Calculated properties

At the SCAN+rVV10 level, Cr2AsTe6 in P-31m shows a calculated band gap of 0.00 eV.
According to hybrid DFT (HSE06), the scandium indium aluminum oxide ScInAl2O6 in Cm (fixed InGaAl2O6 cell) has a calculated band gap of 4.71 eV.
At the rVV10 level, C3H4I2O2 in P21/c shows a calculated band gap of 2.42 eV.
According to DFT (LDA), YTaO4 in Cmc21 has a calculated band gap of 3.41 eV. When YTaO4 (phase not stated) is measured, the optical gap is 5.1 eV (undoped, absorption and luminescence spectra).
At the M06-SX level, TaS2 in R-3m (at 2 GPa) shows a calculated band gap of 0.00 eV.
At the HSE06+D3(BJ) level, vanadium(III) bromide in C2/m (fixed VCl3 cell) (remark: doubtful) shows a calculated band gap of 1.84 eV.
According to HSE12, Hf5Co in Cmmm has a calculated band gap of 0.00 eV.
At the hybrid DFT (HSE06) level, Pt2CoAl4 intermetallic in P4/mmm shows a calculated band gap of 0.00 eV.
At the MS-B86bl level, the vanadium palladium gold sulfide V2PdAuS4 in P312 shows a calculated band gap of 0.00 eV.
According to DFT-PBEsol, V3PtB4 in Pmmm (-3% biaxial strain in the (001) plane) has a calculated band gap of 0.00 eV.
According to M06-SX, Na2ZnCdAs2 in P-4m2 has a calculated band gap of 0.81 eV.
At the hybrid DFT (HSE06) level, In4NPAs2 in P3m1 shows a calculated band gap of 0.00 eV.
At the hybrid DFT (HSE06) level, LiCuSO4 in I-4 shows a calculated band gap of 3.86 eV.
At the r²SCAN+rVV10 level, Mo5Ni intermetallic in C2/m shows a calculated band gap of 0.00 eV.
At the PBEsol+DMFT level, NbW2Co4 intermetallic in I4mm (fixed NbW2Mo4 cell) shows a calculated band gap of 0.00 eV.
According to DD-RSH-CAM, yttrium oxide in Pbca has a calculated band gap of 7.45 eV. When Y2O3 (cubic, Ia-3) is measured, the band gap is 5.6 eV.
At the rVV10 level, C6H10Cl4N4Pt in P-1 shows a calculated band gap of 2.05 eV.
According to revM11, K3TaSeTe3 in R3m (+1% uniaxial deformation along [0001], cell otherwise fixed) has a calculated band gap of 6.28 eV.
At the vdW-DF3-opt1 level, Cd6SnSiNF in F-43m (fixed Ca6SnSiNF cell) shows a calculated band gap of 0.00 eV.
At the DFT-PBEsol level, the lead hafnium niobium oxide Pb2HfNbO6 in Fm-3m shows a calculated band gap of 0.00 eV.
According to hybrid DFT (HSE06), Ag2CuSiSTe3 in Cm has a calculated band gap of 0.00 eV.
According to HSEsol, Co6NiTa2V2 intermetallic in P3m1 (ε_biax = -1.5% in the (0001) plane) has a calculated band gap of 0.00 eV.
At the hybrid DFT (HSE06) level, La12Zn3Al intermetallic in P4/mmm shows a calculated band gap of 0.00 eV.
At the hybrid DFT (HSE06) level, CsGeTaS5 in P-1 shows a calculated band gap of 1.85 eV. As measured, CsGeTaS5 (triclinic) has a band gap of 1.99 eV.